Calculated properties

formula  system  theory  remark  result
surface reaction COOH* → CO2* + H* over θ-CuAl2(101) (Al/Cu termination)  -  optB88-vdW//rev-vdW-DF2  the same calculation in rev-vdW-DF2 missed its lab check  energy barrier for the surface reaction from the adsorbed initial state 0.87 eV
CHC(O)CO* → CHC(C)O* + O* on Ir(100)  -  optB88-vdW//rev-vdW-DF2  the same calculation in rev-vdW-DF2 missed its lab check  energy barrier for the surface reaction from the adsorbed initial state 0.81 eV
(CH3)3CN* dissociation into CH3C(CH2)(CH3)N* and H* on the Si-terminated (112) surface of tetragonal MoSi2 with 7.3 preadsorbed N atoms per nm²  1.24 nm² cell  RPBE//rev-vdW-DF2  the surface itself rearranges; an adsorbed state may be short-lived; the layer has a lower arrangement that the search missed; may include a further rebuilding of the surface  energy barrier for the surface reaction from the adsorbed initial state 1.87 eV
Hf(NH3)Cl* → Hf(HCl)(NH2)* on Hf/N-terminated HfN(100)  -  rev-vdW-DF2  this method missed its lab check; the path's real top is probably higher; probably too high; only an estimate, as no saddle converged; a reactant or product has no intact minimum  energy barrier for the surface reaction from the adsorbed initial state 1.70 eV
CH3CH2I(ads) → C2H5(ads) + I(ads) on Rh(111) at a F precoverage of 9.9 nm⁻²  1.01 nm² cell  r²SCAN+rVV10//rev-vdW-DF2  the same calculation in rev-vdW-DF2 missed its lab check on clean surfaces' barriers; the slab's lower magnetic state isn't used  energy barrier for the surface reaction from the adsorbed initial state 0.47 eV; ETS − E(separately adsorbed products) 1.13 eV; change in apparent activation energy relative to the clean surface, both measured from the gas phase -0.24 eV
the reaction Ti(CH3)2Cp2* → Ti(CH2)(CH3)Cp2* + H* on Si-terminated C54-TiSi2(111) precovered with 17.6 Ti per nm²  1.82 nm² cell  optB88-vdW//rev-vdW-DF2  the same calculation in rev-vdW-DF2 missed its lab check on clean surfaces' barriers; the program warned about an electronic state; it may split as it lands  energy barrier for the surface reaction from the adsorbed initial state 0.29 eV
H abstraction from CH3CH2OH* to give CH3CH2O* and H* on Mo(110) bearing 1.7 PhEt per nm²  1.75 nm² cell, PhEt: ethylbenzene  optB88-vdW//rev-vdW-DF2  the same calculation in rev-vdW-DF2 missed its lab check on clean surfaces' barriers; the search may have missed a lower arrangement of the layer  energy barrier for the surface reaction from the adsorbed initial state 0.18 eV; ETS − E(separately adsorbed products) 1.81 eV
the reaction Co(Cp)* → Co(cyclo[CCHCHCHCH])* + H* on Co/Si-terminated CoSi2(110)  -  r²SCAN+rVV10//rev-vdW-DF2  the same calculation in rev-vdW-DF2 missed its lab check  energy barrier for the surface reaction from the adsorbed initial state 1.04 eV
SiH4(ads) → SiH3(ads) + H(ads) over Cp-precovered (1.9 per nm²) Co/Si-terminated CoSi(100)  1.56 nm² cell  r²SCAN+rVV10//rev-vdW-DF2  the same calculation in rev-vdW-DF2 missed its lab check on clean surfaces' barriers; the slab's lower magnetic state isn't used  energy barrier for the surface reaction from the adsorbed initial state 0.19 eV; ETS − E(separately adsorbed products) 0.69 eV; ETS − E(gas-phase reactant) -1.14 eV
AlCl3F* → AlCl2F* + Cl* on Al/Ru-terminated RuAl(110)  -  RPBE//rev-vdW-DF2  -  energy barrier for the surface reaction from the adsorbed initial state 0.38 eV
CH3C(CH)NC(CH2)NC(CH2)CH3(ads) → CH3C(CH)NC(CH2)NC(CH2)CH2(ads) + H(ads) on Al/Cu-terminated η2-CuAl(001) in the b < c < a axis setting  -  RPBE//rev-vdW-DF2  -  energy barrier for the surface reaction from the adsorbed initial state 1.22 eV
the reaction SiH3N(CH3)2* → SiH2N(CH3)2* + H* on Si-terminated tetragonal WSi2(112) precovered with 18.5 W per nm²  1.24 nm² cell  r²SCAN+rVV10//rev-vdW-DF2  the same calculation in rev-vdW-DF2 missed its lab check on clean surfaces' barriers; a pose with a barely broken bond is lower; an adsorbed state may be short-lived; it may split as it lands; the saddle has no imaginary mode on a rigid slab; the layer is metastable  energy barrier for the surface reaction from the adsorbed initial state 0.18 eV
loss of one Cl atom from adsorbed AlH(CH3)2Cl to the surface, forming AlH(CH3)2* and Cl*, on Al-terminated Ni2Al3(10-11)  -  r²SCAN+rVV10//rev-vdW-DF2  the same calculation in rev-vdW-DF2 missed its lab check; an earlier saddle may be higher  energy barrier for the surface reaction from the adsorbed initial state 0.07 eV
splitting of surface-bound Ni(CH2CHCH2)2 into surface-bound Ni(CH2CHCH2)(CH2CHCH) and H on the Ni/Si-terminated (111) face of NiSi already carrying 5.2 adsorbed iodine atoms per square nanometer  1.16 nm² cell  r²SCAN+rVV10//rev-vdW-DF2  the same calculation in rev-vdW-DF2 missed its lab check on clean surfaces' barriers; the layer rearranges into a higher form than its reference, and a lower one may exist  energy barrier for the surface reaction from the adsorbed initial state 1.09 eV; ETS − E(gas-phase reactant) -0.04 eV; change in apparent activation energy relative to the clean surface, both measured from the gas phase 2.28 eV
NH3* → NH2* + H* on Ru(0001) with 1.9 Me-amd per nm²  1.59 nm² cell, Me-amd: N,N'-dimethylacetamidinate  RPBE//rev-vdW-DF2  -  energy barrier for the surface reaction from the adsorbed initial state 1.20 eV; ETS − E(separately adsorbed products) 1.60 eV
reaction NiCp(NO)* → Ni(NO)* + (Cp)* on Ni-terminated δ-Ni2Si(100) (axes b < a < c) precovered with 13.4 Si per nm²  1.05 nm² cell  optB88-vdW//rev-vdW-DF2  the same calculation in rev-vdW-DF2 missed its lab check on clean surfaces' barriers; an adsorbed state may be short-lived; the barrier may be too high, as the path starts above the reactants' lowest state; the surface itself rearranges; DFT didn't follow the whole path  energy barrier for the surface reaction from the adsorbed initial state 1.61 eV